Simulation summary

compound  space group  case  method  remark  result
hydroxylated (101) face of α-cristobalite SiO₂ with 4.9 OH nm⁻² present as single silanols  -  band of the symmetric N-C stretch of CH3 bonded to N (3 modes per cell) at the reacting site before the step O-Mo(NMe2)3* → O-MoH(NMe2)2* + MeN=CH2 (earlier: Mo(NMe2)4 binds at O-H and loses NMe2 as HNMe2), in-plane cell area of 1.6 nm²  r2SCAN+rVV10  such values missed their lab check in r2SCAN+rVV10  min. harmonic freq. in the band 921 cm⁻¹; harmonic wave number of the uppermost mode in the band 957 cm⁻¹; ν̃_harm (E ⊥ surface) 929 cm⁻¹; band position (harmonic, electric vector parallel to the surface) 945 cm⁻¹
cubic cobalt monoaluminide  Pm3̄m  (100) equi-biaxial tensile straining with free Poisson relaxation perpendicular to the plane  r2SCAN  run without spin, though a magnetic state lies lower at the highest stress  lowest vibrational frequency of a small supercell biaxially strained by 4% (rigid translations removed, imaginary shown as negative) 4.99 THz
missing O atom near the interface of a GeO₂ film on Ge(110)  -  0.6 Å from interface 1 in a-GeO₂, coordinated by 2 Ge  r2SCAN  one site in one model; shallow levels aren't counted  thermodynamically stable charge state across the entire band gap of Ge 0.00 e
a-In–Ga–Zn–O with cation ratio In:Ga:Zn = 4:1:1  -  In atom (with a share of the trapped electrons; neighbours O at 2.05, 2.19, 2.28 and 2.47 Å; nearest metal In at 2.89 Å; 5.79 Å from the defect) at interstitial H (charge -1; as a hydroxyl; nearest metals In at 2.6 Å, In at 2.7 Å, In at 2.8 Å, Zn at 3.2 Å and In at 3.2 Å)  LAK on r2SCAN geometries  such values missed their lab check, which had only other elements; a learned potential made the glass; it may ionize in a larger cell; metals trap two of the electrons, and in HSE06 such forms are almost never as stable as charge +1; the sign means little, as η is near 1  indium-115 quadrupolar coupling C_Q -315 MHz; quadrupolar asymmetry 0.90